Simulation summary

| Formula | Space group | Case | Theory | Remark | Result | experiment |
|---|---|---|---|---|---|---|
| WS2 (dopant: Nb, doping density: 10^20/cm³, growth: 1100 °C at anion share 0.65) | - | - | Our DFT code (r2SCAN) | in holes, at the solubility limit | log10 of the doping limit in cm⁻³ 20.78 | - |
| ZnCo4MnGe2 | P4/mmm | - | r2SCAN | - | average volume per atom 11.5 Å³/atom | - |
| Lu3Si5-contacted silicon at a doping level of 2×10²⁰/cm³ | - | - | Our DFT code (r2SCAN) | - | n-type barrier height φBn 0.0320 eV; Fermi level depth in the slab's bands 0.00 eV; log10 of the n-type contact resistance-area product -9.22 Ω cm² | - |
| ZrTaS4 | P2/m | - | r2SCAN+rVV10 | - | total magnetic moment per atom 0.00 μB per atom | - |
| BP, doped with 10^17 cm⁻³ Be, grown at 900 °C with anion share 0.5 | - | - | VASP (PBEsol with hybrid band edges) | - | log10 of the p-type carrier density in 1/cm³ 16.93; decimal logarithm of the solubility in atoms per cubic centimetre 18.31; supersaturation expressed as a chemical potential difference -0.556 eV | - |
| Al3BaRbSi | P4/nmm | (001) face | r2SCAN | - | surface energy γ 0.06 J m-2 | - |
| Al–VO pair (threefold O site) in HfO2 at Δμ(O) = −4 eV | - | - | VASP (PBEsol, Makov-Payne) | - | first-electron trap depth 0.746 eV; first-electron lattice relaxation energy E_rel 1.03 eV; EB 1.27 eV | - |
| ZrAgAu | Cmcm | (001) surface | RPBE | - | adsorption energy of atomic hydrogen at the GGA-RPBE level -0.04 eV | - |
| GaP doped to 10^17 cm⁻³ with beryllium and grown at 900 °C in 10^0 bar of hydrogen with the anion chemical potential a fraction 0.5 of the way from the anion-poor to the anion-rich limit | - | - | VASP (PBEsol) | - | log10 of the p-type carrier density in 1/cm³ 16.98; acceptor level EA 0.0392 eV; decimal logarithm of the compensation charge density in cm⁻³ 13.11; supersaturation expressed as a chemical potential difference -1.27 eV | - |
| Si: the Si(001) surface with 1 As, 2 B and 1 H added, structure b623df | - | - | Our DFT code (PBEsol) | - | energy relative to the starting structure -4.42 eV | - |
| PtBiTe | P2_13 | - | r2SCAN | - | total magnetic moment per atom 0.00 μB per atom | - |
| LuOI | P4/nmm | - | r2SCAN+rVV10 | - | ΔEf -2.95 eV atom⁻¹ | - |
| α-ThSi2 | - | (112) face | PBE | - | surface energy γ 0.90 J m-2 | - |
| Zn2P2S6 | C2/m | (001) face, against: water | r2SCAN+rVV10 | - | E_vac − E_VBM (semilocal DFT) 6.23 eV; electron affinity (semilocal DFT) 3.59 eV | - |
| Pt2RbGe2 | I4/mmm | (001) face | r2SCAN | - | surface energy γ 0.33 J m-2 | - |
| Y4Ni2ZnSn | I4/mcm | - | r2SCAN | - | ΔEf -0.52 eV atom⁻¹ | - |
| chalcopyrite CuGaSe2 | I-42d | - | HSE06+D3 | - | calculated bandgap energy 1.55 eV | band gap = 1.68 eV (chalcopyrite) |
| orthorhombic VInO4 | - | - | HSE06 | - | calculated bandgap energy 4.70 eV | - |
| HfNI | R-3m | - | r2SCAN+rVV10 | - | calculated bandgap energy 1.21 eV | - |
| Ac2O2Te | I4/mmm | (001) surface | r2SCAN+rVV10 | may be polar | surface energy γ 1.70 J m-2 | - |
| LuSb2O4Cl | P4/mmm | - | r2SCAN | - | ΔEf -2.19 eV atom⁻¹ | - |
| WC | Fm-3m | - | r2SCAN | - | ρ 15.64 g/cc; E_coh per atom 7.48 eV atom⁻¹; DOS(EF) 0.498 per eV per atom | WC (hexagonal, P-6m2): cohesive energy = 8.31 eV per atom (atomization energy from thermochemical data at 298 K); WC (simple hexagonal, P-6m2): density = 15.7 g/cm³ |
| Ga5Zr3 | Cmcm | - | r2SCAN | - | ΔEf -0.67 eV atom⁻¹ | - |
| H–Si–S–Si–SH dimer configuration under +1% strain | - | - | Quantum ESPRESSO (PBE, equivalent core) | - | ΔBE(Si 2p, right atom) 1.05 eV | - |